Calculated properties

1. tetragonal VNi in I41/amd, #141: GGA-PBEsol energy relative to the CsCl type structure -99.73 meV/atom, Poisson's ratio (Hill average) 0.348, longitudinal speed of sound in a polycrystal 6.290 km/s, transverse speed of sound in a polycrystal 3.035 km/s, elastic Debye temperature 447.9 K
2. tetragonal MnCo in P4/mmm, #123: r2SCAN+SOC (remark: not the ground state; doubtful: it includes the strain energy of another functional's geometry) energy relative to the CsCl type structure 432.3 meV/atom
3. cubic nickel monoaluminide in P213, #198: EAM (force field) energy relative to the CsCl type structure 38.05 meV/atom
4. PdCu in R-3m: RPA@r2SCAN energy relative to the CsCl type structure 26.33 meV/atom
5. rhombohedral EuHg in R-3m, #166: HSE (remark: doubtful: it includes the strain energy of another functional's geometry) energy relative to the CsCl type structure 172.2 meV/atom